First-principles data

CuAu-ordered InGaP2 (space group P-4m2), Cr on Ga's site | r2SCAN with HSE06 band edges | no. of unpaired electrons for defect charge +1: 2 | no. of unpaired electrons for defect charge 0: 3 | no. of unpaired electrons for defect charge -1: 4
calcium copper nitride CaCuN (space group No. 131), N_i center | r2SCAN with HSE06 band edges (remark: further charges may be stable) | no-phonon line energy for hole trapping by the defect in charge state -1: 0.69 eV | reorganization energy for hole capture by the q = -1 defect: 0.13 eV | peak photon energy emitted if hole capture by the -1 charge state is radiative: 0.56 eV | full width at half maximum of the emission band at 300 K for hole capture at charge -1: 0.19 eV
L10 PtCo (space group No. 123), (100) surface, terminated by a half-occupied layer of Co over Pt | r2SCAN meta-GGA | outward relaxation of surface Co atoms relative to the slab center: -0.28 Å
silver tungsten oxide Ag2W2O7 (space group No. 2), N_O center, Wyckoff position 2i (0.11, 0.14, 1.0), chemical potentials set by the decomposition products | r2SCAN with HSE06 band edges | formation energy at the VBM for charge state +1: 5.62 eV | formation energy at the VBM for charge state 0: 4.69 eV | formation energy at the VBM for charge state -1: 5.66 eV
β-Ga2O3 (space group No. 12), V_Ga center, Wyckoff position 4i (0.09, 0, 0.29) | HSE06 hybrid DFT (remark: further charges may be stable) | triple donor level (3+/2+) above Ev: 1.01 eV | triple donor level (3+/2+) below Ec: 3.20 eV | double donor level (2+/+) above Ev: 1.37 eV | double donor level (2+/+) below Ec: 2.83 eV | donor level (+/0) above Ev: 1.70 eV | donor level (+/0) below Ec: 2.51 eV
wurtzite GaN (space group P63mc), In on Ga's site next to a vacancy of N | HSE06 hybrid DFT | total magnetic moment in charge state +3: 0 μB | total magnetic moment in charge state +2: 1 μB | total magnetic moment in charge state +1: 0 μB | total magnetic moment in charge state 0: 1 μB
BaxCa1−xO (x = 0.754) (space group No. 225), random mixed crystal | HSE06 hybrid DFT | computed band gap with SOC: 3.60 eV
Zr2Ga3 (space group Fdd2), dilute Mn solute | r2SCAN meta-GGA (remark: it replaces Ga; with a chemical potential of -0.53 eV for the replaced atom) | enthalpy of dissolution of the solute from its elemental form: 0.25 eV
gadolinium molybdenum oxide GdMoO4 (space group No. 141), (100) surface, terminated by O over GdMoO2 | r2SCAN+U | outward relaxation of surface O atoms relative to the slab center: -0.11 Å
monoclinic ZrO2 (space group No. 14), (La_Zr + Al_Zr) complex | r2SCAN meta-GGA (remark: the host may rearrange around Al_Zr–La_Zr(0)) | metastable acceptor level (0/−) above Ev: 0.88 eV
Mg2GeO4 (space group No. 74), Mg_i center, in the growth limit that most favours this defect | r2SCAN with HSE06 band edges (remark: further charges may be stable) | formation energy with the Fermi level at midgap: 2.62 eV
Mg2SiO4 (space group No. 164), (10-10) surface, terminated by a half-occupied layer of Mg over 2 O, from the bulk band edges | r2SCAN meta-GGA | ionisation energy: 5.16 eV
langasite NbFe3Ba3Si2O14, one iron and one silicon atom with their lattice sites swapped, charge: 0 | r2SCAN+U | energy cost of swapping two nearby atoms: 0.67 eV
MgCaOS (space group No. 29), (010) surface, terminated by CaS over MgO | r2SCAN meta-GGA | direction-averaged surface stress (tensile positive): 1.2 N/m
MgCu2SiSeS3 (space group No. 8), V_Mg center, in the growth limit that most favours this defect | r2SCAN with HSE06 band edges | formation energy at the VBM for charge state +2: 2.82 eV | formation energy at the VBM for charge state 0: 2.46 eV | formation energy at the VBM for charge state -1: 2.56 eV | formation energy at the VBM for charge state -2: 3.09 eV
chiolite Al3Na5F14, (101) surface, terminated by F over F and F, from the bulk band edges | r2SCAN meta-GGA | electron affinity: 1.59 eV